First-principles data

crystal; symmetry; system; theory; result; experiment
hexagonal Gd2O2S; -; -; DFT-PBEsol; "ρ 7.551 g cm⁻³; mean nearest-neighbour distance 2.402 Å; lattice parameter along the a axis 3.818 Å; c 6.595 Å; avg. NN distance at the Gd site (4 neighbors) 2.287 Å"; density = 7.34 g/cm³, a = 3.851, c = 6.667 Å (hexagonal La2O3 type)
KTaO3; Pm-3m; -1.2% uniaxial strain along [001]; DFT-r2SCAN; "ρ 7.065 g cm⁻³; mean nearest-neighbour distance 2.149 Å; distance from tantalum to the closest atom in its first coordination shell 1.971 Å; longest Ta–X distance (X = first-shell neighbor) 1.999 Å; strain averaged over the two transverse directions 0.187 %"; unstrained KTaO3 (cubic, Pm-3m): density = 7.015 g/cm³ (single crystal)
PtIn2; I4/mcm; -; DFT-PBEsol; "ρ 11.69 g cm⁻³; mean nearest-neighbour distance 2.811 Å; lattice parameter along the a axis 6.620 Å; c 5.505 Å; avg. NN distance at the Pt site (10 neighbors) 2.823 Å"; PtIn2 (damiaoite, Fm-3m): density = 10.94 g/cm³ (given as specific gravity)
RbNa2YCl6; R3; -; DFT-PBEsol; "ρ 2.515 g cm⁻³; mean nearest-neighbour distance 2.712 Å; lattice parameter along the a axis 7.142 Å; c 19.42 Å; avg. NN distance at the Rb site (6 neighbors) 3.247 Å"; -
BaGa2Ge2; I4/mmm; -; DFT-PBEsol; "ρ 6.172 g cm⁻³; mean nearest-neighbour distance 2.804 Å; lattice parameter along the a axis 4.454 Å; c 11.45 Å; avg. NN distance at the Ga site (4 neighbors) 2.639 Å"; -
Ag2HgGeS4; I-42m; -; DFT-r2SCAN; "ρ 5.533 g cm⁻³; mean nearest-neighbour distance 2.357 Å; lattice parameter along the a axis 5.629 Å; c 11.69 Å; average distance between Ag and its 4 nearest neighbours 2.539 Å"; Ag2HgGeS4 (orthorhombic): density = 5.629 g/cm³ (calculated from X-ray cell)
CdTlPSe; R3m; -; DFT-r2SCAN; "ρ 6.258 g cm⁻³; mean nearest-neighbour distance 2.597 Å; lattice parameter along the a axis 4.299 Å; c 21.22 Å; avg. NN distance at the Tl site (4 neighbors) 2.640 Å"; -
Ba6Bi2SbBr3; C2/m; -; DFT-r2SCAN; "ρ 5.114 g cm⁻³; mean nearest-neighbour distance 3.470 Å; lattice parameter along the a axis 8.769 Å; b-axis lattice constant 15.19 Å; c 8.348 Å; β (conventional cell) 110.5 °"; -
PdCo3GeSi3; R3; -; DFT-r2SCAN; "ρ 7.769 g cm⁻³; mean nearest-neighbour distance 2.340 Å; lattice parameter along the a axis 6.380 Å; c 8.006 Å; avg. NN distance at the Pd site (13 neighbors) 2.624 Å"; -
LiN3; C2/m; -; DFT-PBEsol; "ρ 1.911 g cm⁻³; mean nearest-neighbour distance 1.431 Å; average distance between Li and its 6 nearest neighbours 2.230 Å"; density = 1.8 g/cm³
CaTiIr; P4/nmm; -; DFT-r2SCAN; "ρ 7.005 g cm⁻³; mean nearest-neighbour distance 2.770 Å; lattice parameter along the a axis 4.274 Å; c 7.273 Å; avg. NN distance at the Ti site (4 neighbors) 2.522 Å"; -
AlGa4P4Sb; R3m; -; DFT-r2SCAN; "ρ 4.181 g cm⁻³; mean nearest-neighbour distance 2.384 Å; lattice parameter along the a axis 3.951 Å; c 48.60 Å; avg. NN distance at the Al site (4 neighbors) 2.464 Å"; -
Y2O3; R-3c; -; DFT-HSE06; "ρ 5.181 g cm⁻³; mean nearest-neighbour distance 2.232 Å; lattice parameter along the a axis 5.767 Å; c 15.08 Å; average distance between Y and its 6 nearest neighbours 2.289 Å"; Y2O3 (bcc, Ia-3): density = 5.03 g/cm³
MgSnPAs; R3m; -; DFT-r2SCAN; "ρ 3.905 g cm⁻³; mean nearest-neighbour distance 2.516 Å; lattice parameter along the a axis 4.209 Å; c 20.70 Å; avg. NN distance at the Mg site (4 neighbors) 2.556 Å"; -
Ga3AsP2; Cmc21; -; DFT-r2SCAN; "ρ 4.551 g cm⁻³; mean nearest-neighbour distance 2.373 Å; lattice parameter along the a axis 3.891 Å; b-axis lattice constant 20.22 Å; c 6.419 Å; avg. NN distance at the P site (4 neighbors) 2.368 Å"; -
TiAlC; P4/nmm; -; DFT-r2SCAN; "ρ 3.951 g cm⁻³; mean nearest-neighbour distance 2.006 Å; lattice parameter along the a axis 3.099 Å; c 7.605 Å; avg. NN distance at the Ti site (5 neighbors) 2.167 Å"; -
CsSnCl3; Pnma; -; DFT-r2SCAN; "ρ 3.654 g cm⁻³; mean nearest-neighbour distance 2.843 Å; lattice parameter along the a axis 9.110 Å; b-axis lattice constant 4.297 Å; c 16.62 Å; avg. NN distance (Cl) 2.746 Å"; CsSnCl3 (monoclinic, P21/c): density = 3.46 g/cm³ (single crystal, X-ray density)
Y2Ga2AlN5; R3m; -; DFT-r2SCAN; "ρ 4.989 g cm⁻³; mean nearest-neighbour distance 1.989 Å; lattice parameter along the a axis 3.364 Å; c 42.21 Å; avg. NN distance at the Y site (4 neighbors) 2.197 Å"; -
Nb4CP2N; P-3m1; -; DFT-r2SCAN; "ρ 7.032 g cm⁻³; mean nearest-neighbour distance 2.307 Å; lattice parameter along the a axis 3.309 Å; c 11.44 Å; avg. NN distance at the Nb site (3 neighbors) 2.215 Å"; -
Au5In; C2/m; -; DFT-PBEsol; "ρ 17.28 g cm⁻³; mean nearest-neighbour distance 2.886 Å; lattice parameter along the a axis 5.077 Å; b-axis lattice constant 8.700 Å; c 5.128 Å; β (conventional cell) 111.1 °"; -
rocksalt-derived Mg2NbN3; C2/m; -; DFT-r2SCAN; "ρ 4.881 g cm⁻³; mean nearest-neighbour distance 2.130 Å; lattice parameter along the a axis 5.356 Å; b-axis lattice constant 9.261 Å; c 5.347 Å; β (conventional cell) 109.7 °"; -
Co2ZnSn; Fm-3m; +2.4% biaxial strain in the (110) plane; DFT-r2SCAN; "ρ 9.214 g cm⁻³; mean nearest-neighbour distance 2.565 Å; distance from cobalt to the closest atom in its first coordination shell 2.559 Å; longest Co–X distance (X = first-shell neighbor) 2.652 Å; relative change in the (110) interplanar spacing -1.698 %"; -
LaAgZn2; Fm-3m; -; DFT-r2SCAN; "ρ 7.580 g cm⁻³; mean nearest-neighbour distance 2.995 Å; lattice parameter along the a axis 6.916 Å; avg. NN distance at the La site (8 neighbors) 2.995 Å"; -
W2TiMoSe8; Pmm2; -; r2SCAN+rVV10; "ρ 7.549 g cm⁻³; mean nearest-neighbour distance 2.530 Å; lattice parameter along the a axis 3.332 Å; b-axis lattice constant 12.97 Å; c 5.818 Å; avg. NN distance at the Se site (3 neighbors) 2.538 Å"; -